Calculated properties

bilayer LaHBr2 by r²SCAN+rVV10 -> work of separation 0.193 J m⁻², k_s 10.3 GPa/nm, gap between the layers' outermost nuclei 3.096 Å
stannite Cu2CdGeTe4(001)/monoclinic HfS3(001) stack by r²SCAN+rVV10 -> work of separation 0.29 J m⁻², minimum interfacial distance 2.34 Å, dipole potential step across the interface -0.18 eV
Mo on InGaAs2(001) by r2SCAN -> interface energy E_int 1.26 J m⁻²
Co(0001) on a polar orthorhombic hafnia-structured HfO2(110) substrate by r²SCAN+rVV10 -> metal–substrate distance 1.91 Å
amorphous Ta0.6Nb0.4O2.5/4H-SiC gate stack by dielectric-dependent PBE0 (remark: a learned potential made the glass) -> calculated energy gap of the insulator 5.425 eV
AlN(10-10) contacted by CaAg by r2SCAN -> interface energy E_int 1.28 J m⁻²
P63/m LaBr3(10-10) on F-43m AlP(111)A by r²SCAN+rVV10 with HSE06 band edges -> valence band offset E_v(LaBr3) − E_v(AlP) -1.51 eV, conduction band offset E_c(LaBr3) − E_c(AlP) 0.63 eV
crystalline Ta3Ni electrode on amorphous Al2O3, with 4.5 interfacial O atoms per nm² by r²SCAN with HSE06 band edges (remark: a learned potential made the glass; doubtful) -> E_F − E_v at the interface 4.136 eV
β-Ga2O3(001) contacted by La3S4 by r2SCAN -> interface energy E_int -0.82 J m⁻²
fluorite-type PtIn2(111)/tetragonal WO3(001) stack by r²SCAN+rVV10 -> minimum interfacial distance 2.09 Å, dipole potential step across the interface -2.28 eV
trigonal La2O3(0001)/fcc Pd(100) stack by r²SCAN+rVV10 (remark: this method missed its lab check) -> normal component of the film's electronic dielectric tensor 4.42
trigonal SrMg2Sb2(10-11) contacted by tetragonal Ti2N(111) by r²SCAN+rVV10 with HSE06 band edges (remark: this method failed a lab check: a barrier's change between two metals on one substrate) -> E_c − E_F at the interface 0.28 eV, E_F − E_v at the interface 1.02 eV